{"formula": "orthorhombic PdCuPSeS", "sg": "No. 36", "xc": "SevenNet-0 (machine-learned potential)", "remark": "doubtful: it relaxed to a cell whose proportions differ from the given one's by over 8%", "bulk modulus K [GPa]": 63}